Calculated properties

Pb2O3 (space group P21/c), (001) facet, 10.8 Å film by MACE-MPA-0 (machine-learned potential) -> surface energy per unit area 0.63 J/m^2
Ti3Nb2 (space group I4/mmm), (001) facet, 14.5 Å film by PET-MAD-S 1.6 (machine-learned potential) -> surface energy per unit area 1.78 J/m^2
Zr2RhNi6 (space group C2/m), (001) facet, 12.0 Å film by SevenNet-l3i5 (machine-learned potential) -> surface energy per unit area 1.62 J/m^2
RbCrSe2 (space group P-3m1), (11-20) facet, 3.8 Å film by mBEEF (remark: doubtful: it includes the strain energy of another functional's geometry) -> surface energy per unit area 0.31 J/m^2
Ru2GeSi (space group Fm-3m), (110) facet, 8.4 Å film by PBEsol -> surface energy per unit area 1.71 J/m^2
Ca2Ni3O8 (space group C2/m), (110) facet, 15.0 Å film by HSE06 -> surface energy per unit area 1.15 J/m^2
Ta2W (space group I4/mmm), (001) surface, 19.5 Å film by EAM (force field) -> surface energy per unit area 2.45 J/m^2
Sc2HfIn3 (space group P4/mmm), (101) facet, 6.1 Å film by r2SCAN+D3(BJ)-ATM -> surface energy per unit area 1.56 J/m^2
Co3Ga4 (space group R-3m), (0001) facet, 12.8 Å film by r2SCAN -> surface energy per unit area 1.50 J/m^2
YbRu2Si2 (space group I4/mmm), (100) facet, 8.3 Å film by r2SCAN+rVV10 (remark: doubtful: it includes the strain energy of another functional's geometry) -> surface energy per unit area 2.41 J/m^2
HoRu2Ge2 (space group I4/mmm), (100) facet, 4.2 Å film by PET-OMat-S (machine-learned potential) -> surface energy per unit area 1.65 J/m^2
BaZrO3 (space group R-3c), (11-20) facet, 5.9 Å film by PBEsol -> surface energy per unit area 1.03 J/m^2
Pd6CuZn2 (space group Fmmm), (100) facet, 8.0 Å film by HSE06 (remark: doubtful: it includes the strain energy of another functional's geometry) -> surface energy per unit area 1.44 J/m^2
HfPd5Cu2 (space group I4/mmm), (100) facet, 8.0 Å film by r2SCAN -> surface energy per unit area 1.84 J/m^2
Pt3O4 (space group Pm-3n), (111) surface, 4.8 Å film by SevenNet-0 (machine-learned potential) -> surface energy per unit area 1.03 J/m^2
BaZnO2 (space group Pna21), (010) surface, 11.0 Å film by r2SCAN -> surface energy per unit area 0.56 J/m^2